Simulation summary

ScHfRuCo (space group F-43m) by r2SCAN => volume 15.9 Å³/atom
3R-tungsten disulfide (space group R3m), +3% biaxial strain in the (0001) plane by PET-OMat-S+D3(BJ) (machine-learned potential) => energy relative to the unstrained cell 25.17 meV/atom, mean in-plane stress, positive in tension 7.475 GPa
SnSi₆C (space group Pm), -2.25% biaxial strain in the (100) plane by r2SCAN+rVV10 => volume 17.8 Å³/atom
CsGaS₂ (space group C2), on the lattice of CsGaSe2 by PBEsol => lowest optical phonon at the zone centre (negative if imaginary) 25.00 cm⁻¹, mean electronic relative permittivity 3.332, long-wavelength refractive index (mean over directions) 1.825
TlLiMg₃O₄ (space group Cm) by HSE06 (remark: without LO-TO splitting) => highest zone-center phonon frequency 630 cm-1
A7 antimony, +1.5% biaxial strain in the (10-10) plane by r2SCAN => lowest optical phonon at the zone centre (negative if imaginary) 110.0 cm⁻¹
Cu5Au (space group C2/m) by HSE06 => formation energy -0.03 eV/atom
MgMnCu₄Si₂S₈ (space group Pm) by HSE06 => highest zone-centre vibration of the computed cell 528.6 cm⁻¹, largest spin moment on one atom 4.470 μB, energy of mixing from MgCu2SiS4 and MnCu2SiS4 in the Pmn21 structure 0.013 meV/atom
calcium gallate (space group P2₁/m) by PBEsol => static dielectric constant 13.7; vs observed: CaGa2O4 (phase not stated): static permittivity 10.6 (ceramic, microwave frequency, sintered at 1275 C)
As₂OSeS (space group P1), -1.6% biaxial strain in the (010) plane by rVV10 => lowest optical phonon at the zone centre (negative if imaginary) 46.43 cm⁻¹
La4Pt2Cu3Ag3 (space group Fmm2) by rev-vdW-DF2 (remark: doubtful: it includes the strain energy of another functional's geometry) => energy of mixing from La2PtCu3 and La2PtAg3 in the Pmm2 structure 15.69 meV/atom
LiNaMoO₄ (space group I-4) by LDA => lowest optical phonon at the zone centre (negative if imaginary) 118.3 cm⁻¹
Hf₆C (space group P-31m) by LDA (remark: doubtful: it includes the strain energy of another functional's geometry) => formation energy -0.22 eV/atom
LaPtSbO6 (space group P312) by r2SCAN => calculated band gap 2.82 eV
potassium metagallate (space group I-42d) by r2SCAN => mean electron effective mass 0.39 m_e
ε-indium monoselenide, +0.5% uniaxial strain along [11-20] by rVV10 => lowest optical phonon at the zone centre (negative if imaginary) 18.95 cm⁻¹